We ran PBE on Ag2Se [Fm-3m] (+2.4% biaxial strain in the (001) plane, other dimensions held) (remark: without LO-TO splitting) and found that its top optical phonon is 60 cm-1.

We ran PBE on Mg2HgSeTe2 [I-4m2] (+1.2% biaxial strain in the (001) plane) (remark: without LO-TO splitting) and found that its top optical phonon is 259 cm-1.

When YSc2N3 [P21/m] is calculated with r2SCAN (remark: doubtful), the mean electron mass is 0.23 m_e.

When SiGeC14 [Imm2] is calculated with PBE, the calculated smallest direct gap is 1.555 eV.

When W2TeO9 [Cmmm] (+3% shear strain between [100] and [001]) is calculated with HSE06@PBE, the calculated smallest direct gap is 3.066 eV.

When Si5GeN8 [Pm] (+1.5% uniaxial strain along [100]) is calculated with PW91, the calculated smallest direct gap is 4.145 eV.

When InGa3N3As [Cm] is calculated with PET-OMat-S (machine-learned potential), the shear modulus (Hill average) is 50.55 GPa, the Young's modulus (Hill average) is 130.9 GPa, the Poisson's ratio (Hill average) is 0.295, the Vickers hardness (empirical estimate) is 7.633 GPa, the longitudinal speed of sound in a polycrystal is 5.420 km/s and the transverse speed of sound in a polycrystal is 2.923 km/s.

When Al (started as I4/mmm) is calculated with LDA, the density of states within about 0.2 eV of the Fermi level is 0.368 states/eV per atom, the mean Fermi velocity is 14.99 10⁵ m/s, the shear modulus (Hill average) is 36.26 GPa, the Young's modulus (Hill average) is 95.05 GPa, the elastic constant C11 is 128.9 GPa and the elastic constant C12 is 61.04 GPa. Experimentally, it has a shear modulus of 27 GPa (291 K), a Young's modulus of 70 GPa (bulk), a C11 of 112 GPa (single crystal, 293 K) and a C12 of 61 GPa (fcc, single crystal).

We ran MACE-MPA-0+D3(BJ) (machine-learned potential) on ScCdInO4 [R3m] and found that its bulk modulus is 134 GPa.

When HfNb3Si4 [Pm] (+1.2% uniaxial strain along [100]) is calculated with LDA, the density of states within about 0.2 eV of the Fermi level is 0.533 states/eV per atom.

We ran r2SCAN on GaAl6P7 [Cm] (-1% biaxial strain in the (010) plane) and found that its volume is 20.2 Å³/atom.

We ran PBE on In3Cu5O4 [C2/m] (at 15 GPa) and found that its density of states within about 0.4 eV of the Fermi level is 0.272 states/eV per atom.